Compound & Space group & Functional & Electron density of states mass [m_e] & Effective density of conduction states at 300 K [per cm³] & Distance to the next conduction band [eV] & Hole mass [m_e] & Hole density of states mass [m_e] & Effective density of valence states at 300 K [per cm³] \\
\hline
Ag2BiAlS4 & Pmn21 & r²SCAN & 0.96 & 2.4e+19 & 0.00 & 0.94 & 1.4 & 4e+19 \\